Computed values

| Formula | Space group | System | Method | Calculated band gap [eV] |
|---|---|---|---|---|
| Ti₂W | I4/mmm | +1.5% biaxial strain parallel to (001) | DFT (PBE) | 0.00 |